First-principles data

Compound & Symmetry & System & Method & Result \\
\hline
wurtzite AlP & P63mc & -2.4% biaxial strain in the (11-20) plane & DFT (LDA) & lowest optical phonon frequency at Γ (imaginary shown as negative) 90.39 1/cm \\
BaSrZr2O6 & Fm-3m, #225 & lattice parameters set to BaCaZr2O6 values & MACE-MPA-0+D3(BJ) (machine-learned potential) & lowest optical phonon frequency at Γ (imaginary shown as negative) -153.6 1/cm \\
Ba2AlNbO6 & Fm-3m & - & DFT-PBE & lowest optical phonon frequency at Γ (imaginary shown as negative) 133.2 1/cm; one-third of the trace of the high-frequency dielectric tensor 4.883; mean long-wavelength refractive index 2.210; n_e − n_o 0.000 \\
Nb2N & P-3m1, #164 & - & PET-OMat-S (machine-learned potential) & lowest optical phonon frequency at Γ (imaginary shown as negative) 123.0 1/cm \\
Ca3CTe & Pm-3m, #221 & - & TPSS & lowest optical phonon frequency at Γ (imaginary shown as negative) 70.59 1/cm \\
HfSi3C4 & P3m1, #156 & - & GFN1-xTB (tight binding) & lowest optical phonon frequency at Γ (imaginary shown as negative) 63.96 1/cm \\
TaNbRu2 & Pmmm, #47 & - & MACE-MPA-0 (machine-learned potential) & lowest optical phonon frequency at Γ (imaginary shown as negative) 63.76 1/cm \\
SC16 GaAs & Pa-3 & at 1 GPa & GFN1-xTB (tight binding) & lowest optical phonon frequency at Γ (imaginary shown as negative) 53.63 1/cm \\
Zn4TeSe3 & P-43m & - & DFT-PBE & lowest optical phonon frequency at Γ (imaginary shown as negative) 67.94 1/cm; n_e − n_o 0.000 \\
MgIr2Al & Fm-3m, #225 & - & PW91 & lowest optical phonon frequency at Γ (imaginary shown as negative) 148.4 1/cm \\
AlBAs2 & R3m, #160 & - & DFT (LDA) & lowest optical phonon frequency at Γ (imaginary shown as negative) 85.65 1/cm \\
tetragonal PbTiO3 & P4mm & - & PBEsol+U & lowest optical phonon frequency at Γ (imaginary shown as negative) 51.22 1/cm \\
CsSbP2 & Fd-3m & - & SevenNet-l3i5 (machine-learned potential) & lowest optical phonon frequency at Γ (imaginary shown as negative) -123.1 1/cm \\
ScCu2AlO4 & P-3m1 & - & DFT-PBE & lowest optical phonon frequency at Γ (imaginary shown as negative) 61.98 1/cm \\
AlB5P6 & Amm2 & - & GFN1-xTB (tight binding) & lowest optical phonon frequency at Γ (imaginary shown as negative) -290.6 1/cm \\
argutite (GeO2) & - & biaxial ε_∥ = +2.4%, (001) plane & rigid-ion Morse (force field) & lowest optical phonon frequency at Γ (imaginary shown as negative) 220.1 1/cm \\
Al2O2Se & I4/mmm, #139 & - & DFT-PBE & lowest optical phonon frequency at Γ (imaginary shown as negative) -103.6 1/cm \\
rock-salt TiN & Fm-3m & +0.75% biaxial strain in the (001) plane & r²SCAN+rVV10 & lowest optical phonon frequency at Γ (imaginary shown as negative) 507.9 1/cm \\
RhCu3 & R-3m, #166 & - & PET-OMat-S (machine-learned potential) & lowest optical phonon frequency at Γ (imaginary shown as negative) 77.90 1/cm \\
Ba2ZrTiO6 & P4/mmm, #123 & biaxial ε_∥ = +0.5%, (100) plane & PET-MAD-S 1.6 (machine-learned potential) & lowest optical phonon frequency at Γ (imaginary shown as negative) -298.2 1/cm \\
MgTaReZn & F-43m, #216 & - & MACE-MPA-0 (machine-learned potential) & lowest optical phonon frequency at Γ (imaginary shown as negative) 130.2 1/cm \\
InSe & - & sheet & PBEsol+D3(BJ) & lowest optical phonon frequency at Γ (imaginary shown as negative) 35.60 1/cm \\
As2SeTe2 & C2/m & - & PET-OMat-S+D3(BJ) (machine-learned potential) & lowest optical phonon frequency at Γ (imaginary shown as negative) 39.50 1/cm \\
In4Te2SeS & P3m1, #156 & - & DFT (LDA) & lowest optical phonon frequency at Γ (imaginary shown as negative) 19.10 1/cm \\
YRh3C & Pm-3m, #221 & -1.5% [111] uniaxial strain & DFT-PBEsol & lowest optical phonon frequency at Γ (imaginary shown as negative) 91.35 1/cm \\
HfPtS4 & P2/m, #10 & biaxial ε_∥ = +0.75%, (100) plane & PBE+D3(BJ) & lowest optical phonon frequency at Γ (imaginary shown as negative) -78.39 1/cm \\
Al4SbP3 & P-43m, #215 & +1% [001] uniaxial strain & MACE-MPA-0+D3(BJ) (machine-learned potential) & lowest optical phonon frequency at Γ (imaginary shown as negative) 97.40 1/cm \\
GeSe & - & two-dimensional structure & DFT-PBE & lowest optical phonon frequency at Γ (imaginary shown as negative) 73.73 1/cm \\
vacancy-ordered double perovskite Cs2SnCl6 & Fm-3m, #225 & - & DFT-PBEsol & lowest optical phonon frequency at Γ (imaginary shown as negative) 46.28 1/cm \\
LaYS3 & P3m1, #156 & - & DFT-PBE & lowest optical phonon frequency at Γ (imaginary shown as negative) 78.19 1/cm; one-third of the trace of the high-frequency dielectric tensor 6.944 \\
PtS2 & P-3m1, #164 & - & PBE+D3(BJ) & lowest optical phonon frequency at Γ (imaginary shown as negative) 294.5 1/cm \\
PdNi2 & Immm, #71 & - & PET-OMat-S (machine-learned potential) & lowest optical phonon frequency at Γ (imaginary shown as negative) 145.2 1/cm \\